According to r²SCAN+rVV10, the reaction Si-O + HCl → Si-Cl + H-O of one molecule with one Si-O bond in normal-density amorphous SiO2 generated by bond switching (at one 1.61 Å bond picked as typical, with the attacked Si bonded to 4 O, and the leaving O to 2 Si at an angle of 146° to the bond, at the transition state) (remark: the glass is a bond-switching model; the attacked bond doesn't fully break) has a q_Bader(attacked Si) of 3.21 e, a QTAIM charge of the leaving O atom of -1.54 e, a q_Bader(Cl of the molecule) of -0.68 e and a partial charge (Bader) on the transferred H of 0.62 e.

At the r²SCAN+rVV10 level, the reaction Si-C + H2 → Si-H + H-C of one molecule with one Si-C bond in hydrogenated amorphous silicon carbonitride (SiCN:H) with 21% H (modelled as Si46N32C26H28) (at one 1.9 Å bond picked as typical, with the attacked Si bonded to 3 N and 1 C, and the leaving C to 1 H and 3 Si at angles of 87°, 123° and 136° to the bond, with the molecule beside it, before it reacts) (remark: the glass is a bond-switching model) shows a q_Bader(attacked Si) of 3.01 e, a QTAIM charge of the leaving C atom of -2.06 e, a QTAIM charge of the molecule's attacking H atom of -0.07 e and a partial charge (Bader) on the transferred H of 0.05 e.

According to r²SCAN+rVV10, the reaction Si-C + HCl → Si-Cl + H-C of one molecule with one Si-C bond in hydrogenated amorphous silicon carbide (SiC:H) with 42% H (modelled as Si40C44H60) (at one 1.92 Å bond picked as typical, with the attacked Si bonded to 4 C, and the leaving C to 2 H and 2 Si at angles of 103°, 109° and 120° to the bond, with the molecule beside it, before it reacts) (remark: the glass is a bond-switching model) has a q_Bader(attacked Si) of 2.64 e, a QTAIM charge of the leaving C atom of -1.40 e, a q_Bader(Cl of the molecule) of -0.36 e and a partial charge (Bader) on the transferred H of 0.28 e.

According to r²SCAN+rVV10, the reaction Si-O + CH3OH → Si-OCH3 + H-O of one molecule with one Si-O bond in PSG with a cation fraction P/(P + Si) of 1/9 (model Si32P4O74) (at one 1.62 Å bond picked as typical, with the attacked Si bonded to 4 O, and the leaving O to 2 Si at an angle of 131° to the bond, at the transition state) (remark: the glass is a bond-switching model) has a q_Bader(attacked Si) of 3.25 e, a QTAIM charge of the leaving O atom of -1.51 e, a q_Bader(O of the molecule) of -1.33 e and a partial charge (Bader) on the transferred H of 0.64 e.

According to r²SCAN+rVV10, the reaction Si-N + HCl → Si-Cl + H-N of one molecule with one Si-N bond in amorphous Si4O5N2 network (at one 1.73 Å bond picked as typical, with the attacked Si bonded to 2 O and 2 N, and the leaving N to 3 Si at angles of 123° and 125° to the bond, at the transition state) (remark: a learned potential made the glass; the attacked bond doesn't fully break; a higher saddle may lie on the way) has a q_Bader(attacked Si) of 3.16 e, a QTAIM charge of the leaving N atom of -2.16 e, a q_Bader(Cl of the molecule) of -0.63 e and a partial charge (Bader) on the transferred H of 0.47 e.

According to r²SCAN+rVV10, the reaction Si-O + HCl → Si-Cl + H-O of one molecule with one Si-O bond in amorphous SiO_x (x = 1.75) in a supercell of composition Si40O70 (at one 1.65 Å bond picked for a low transition state, with the attacked Si bonded to 3 O and 1 Si, and the leaving O to 2 Si at an angle of 146° to the bond, before the molecule comes) (remark: the glass is a bond-switching model) has a q_Bader(attacked Si) of 2.42 e and a QTAIM charge of the leaving O atom of -1.64 e.